Simulation summary

With DFT-r2SCAN, we obtain for the (100) face of rubidium potassium sulfide RbKS (Pnma) (12.2 Å thick film) an EA of 0.6 eV.
With BEEF-vdW, we obtain for In_V in α-TeVO4 (1/8 substitution) a calculated energy separation between the highest filled and lowest empty states of 0.557 eV.
Calculations on v_N^0 in zirconium indium nitride Zr3InN2 (P6_3/mmc) (36-atom cell, μi = μi(pure element)) with DFT-PBEsol yield a defect formation energy of 3.8 eV.
With r2SCAN+rVV10, we obtain for a (110)-oriented Ti5CN4 surface (I4/mmm) (4.2 Å thick film) an electronic DOS in a window of about ±0.2 eV centered on the Fermi energy of 0.485 states/eV per atom.